First-principles data

Calculations on a tin-on-indium substitution in InAlS3 (R3c, rhombohedral) (1 of 6 replaced) with GGA-PBEsol (remark: doubtful: it includes the strain energy of another functional's geometry) yield a substitution energy of 0.92 eV.
Calculations on the neutral molybdenum vacancy (site 2 of 2) in ordered W0.5Mo0.5N (Cm, monoclinic) (supercell size: 24 atoms) with GGA-PBEsol yield a density of states within about 0.4 eV of the Fermi level of 0.435 states/eV per atom.
Calculations on the epsilon-HfH2 (100) surface (I4/mmm, tetragonal) (film thickness 3.5 Å) with GGA-PBEsol yield a work function of 3.15 eV.
With GGA-PBEsol, we obtain for an antimony-on-silicon substitution (site 1 of 2) in ordered Ge0.25Si0.75O2 (Cmmm, orthorhombic) (1 of 6 replaced) (remark: doubtful) a substitution energy of 7.14 eV.
Calculations on ordered Hf0.5Zr0.5N (R-3m, rhombohedral) with r2SCAN meta-GGA yield a density of states within about 0.2 eV of the Fermi level of 0.303 states/eV per atom and a mean Fermi velocity of 8.515 10⁵ m/s.
Calculations on LiB2C4 (Amm2, orthorhombic) with WC yield a density of states within about 0.4 eV of the Fermi level of 0.208 states/eV per atom.
Calculations on an aluminum-on-gallium substitution in A15 Nb3Ga (doped with 25% aluminum) with r2SCAN meta-GGA yield a lattice constant a of 5.164 Å, a mean distance from the doped site to its 12 nearest neighbours of 2.887 Å and a change in volume per atom of 0.198 %.
With RPBE, we obtain for the (110) surface of Ni2MnIn (Fm-3m) (8.4 Å film) a magnetic moment of 1.11 μB/atom.